Ga$_4$Te$_2$SeS [P3m1, no. 156]; PBE+D3(BJ); VRH shear modulus G: 17.47 GPa; VRH-averaged elastic modulus E: 43.82 GPa; elastic modulus C$_{11}$: 81.35 GPa; elastic modulus C$_{12}$: 21.34 GPa; elastic modulus C$_{13}$: 13.62 GPa
theta-CuGa$_2$; PET-OMat-S (machine-learned potential); VRH shear modulus G: 18.39 GPa; VRH-averaged elastic modulus E: 50.85 GPa; elastic modulus C$_{11}$: 107.6 GPa; elastic modulus C$_{12}$: 35.20 GPa; elastic modulus C$_{13}$: 68.67 GPa; elastic modulus C$_{33}$: 98.92 GPa
Pb$_5$Li$_{18}$Si$_3$ [P3m1, no. 156]; PET-OMat-S (machine-learned potential); VRH shear modulus G: 16.93 GPa; VRH-averaged elastic modulus E: 42.97 GPa; elastic modulus C$_{11}$: 54.65 GPa; elastic modulus C$_{12}$: 27.85 GPa; elastic modulus C$_{13}$: 7.40 GPa; elastic modulus C$_{33}$: 84.64 GPa
B$_2$SbAs [P$\bar{4}$m2, no. 115]; r2SCAN; VRH shear modulus G: 108.3 GPa; VRH-averaged elastic modulus E: 249.5 GPa; elastic modulus C$_{11}$: 274.0 GPa; elastic modulus C$_{12}$: 18.96 GPa; elastic modulus C$_{13}$: 62.33 GPa
AlGaInSb$_3$ [P3m1, no. 156]; PET-OMat-S (machine-learned potential); VRH shear modulus G: 22.53 GPa; VRH-averaged elastic modulus E: 57.42 GPa; elastic modulus C$_{11}$: 75.33 GPa; elastic modulus C$_{12}$: 27.22 GPa; elastic modulus C$_{13}$: 23.07 GPa; elastic modulus C$_{33}$: 83.80 GPa
SnSi$_4$C$_2$Ge$_3$ [Cm, no. 8]; PET-OMat-S (machine-learned potential); VRH shear modulus G: 56.20 GPa; VRH-averaged elastic modulus E: 140.8 GPa
Al$_{10}$TaW [P312, no. 149]; EAM (force field); VRH shear modulus G: 18.99 GPa; VRH-averaged elastic modulus E: 52.22 GPa; elastic modulus C$_{11}$: 109.7 GPa; elastic modulus C$_{12}$: 70.99 GPa; elastic modulus C$_{13}$: 41.22 GPa; elastic modulus C$_{33}$: 106.4 GPa
ordered Ta$_{0.5}$Nb$_{0.5}$C [P4/mmm, no. 123]; PET-OMAD-S (machine-learned potential); VRH shear modulus G: 142.4 GPa; VRH-averaged elastic modulus E: 367.1 GPa; elastic modulus C$_{11}$: 471.3 GPa; elastic modulus C$_{12}$: 264.6 GPa; elastic modulus C$_{13}$: 132.9 GPa; elastic modulus C$_{33}$: 603.0 GPa
Fe$_2$PBr [R3m, no. 160]; SevenNet-l3i5 (machine-learned potential); VRH shear modulus G: 22.13 GPa; VRH-averaged elastic modulus E: 59.32 GPa; elastic modulus C$_{11}$: 145.8 GPa; elastic modulus C$_{12}$: 111.1 GPa; elastic modulus C$_{13}$: 18.51 GPa; elastic modulus C$_{33}$: 64.86 GPa
CuScOTe [Pmm2, no. 25]; PBE (remark: doubtful); VRH shear modulus G: 35.76 GPa; VRH-averaged elastic modulus E: 92.40 GPa; Poisson's ratio ν$_H$ in the Hill approximation: 0.292; polycrystalline longitudinal sound velocity: 4.660 km s⁻¹; polycrystalline transverse sound velocity: 2.526 km s⁻¹; elastic Debye temperature θ$_D$: 316.3 K
Ti2Ta2NbRu5 [P4/mmm]; SevenNet-0 (machine-learned potential); VRH shear modulus G: 32.65 GPa; VRH-averaged elastic modulus E: 93.52 GPa; elastic modulus C$_{11}$: 262.0 GPa; elastic modulus C$_{12}$: 207.0 GPa; elastic modulus C$_{13}$: 214.5 GPa; elastic modulus C$_{33}$: 266.2 GPa
Cu$_6$NbTi [Pmm2, no. 25]; PET-OMAD-S (machine-learned potential); VRH shear modulus G: 60.96 GPa; VRH-averaged elastic modulus E: 161.7 GPa; Poisson's ratio ν$_H$ in the Hill approximation: 0.327; polycrystalline longitudinal sound velocity: 5.266 km s⁻¹; polycrystalline transverse sound velocity: 2.672 km s⁻¹; elastic Debye temperature θ$_D$: 382.3 K
ordered CuCl$_{0.5}$Br$_{0.5}$ [R$\bar{3}$m, no. 166]; LDA; VRH shear modulus G: 15.33 GPa; VRH-averaged elastic modulus E: 43.28 GPa; elastic modulus C$_{11}$: 104.4 GPa; elastic modulus C$_{12}$: 72.36 GPa; elastic modulus C$_{13}$: 71.66 GPa
Zr$_2$HfSiO$_8$ [I$\bar{4}$2m, no. 121]; PET-OMat-S (machine-learned potential); VRH shear modulus G: 48.30 GPa; VRH-averaged elastic modulus E: 134.7 GPa; elastic modulus C$_{11}$: 334.9 GPa; elastic modulus C$_{12}$: 221.3 GPa; elastic modulus C$_{13}$: 123.7 GPa; elastic modulus C$_{33}$: 323.1 GPa
V$_3$Bi$_3$N$_8$ [Pm, no. 6]; PET-OMat-S (machine-learned potential); VRH shear modulus G: 21.48 GPa; VRH-averaged elastic modulus E: 56.97 GPa; Poisson's ratio ν$_H$ in the Hill approximation: 0.326; polycrystalline longitudinal sound velocity: 3.587 km s⁻¹; polycrystalline transverse sound velocity: 1.822 km s⁻¹; elastic Debye temperature θ$_D$: 239.5 K
NbGaCu$_4$O$_8$ [I$\bar{4}$m2, no. 119]; PET-OMat-S (machine-learned potential); VRH shear modulus G: 33.49 GPa; VRH-averaged elastic modulus E: 86.65 GPa; elastic modulus C$_{11}$: 248.6 GPa; elastic modulus C$_{12}$: 99.02 GPa; elastic modulus C$_{13}$: 48.34 GPa; elastic modulus C$_{33}$: 38.07 GPa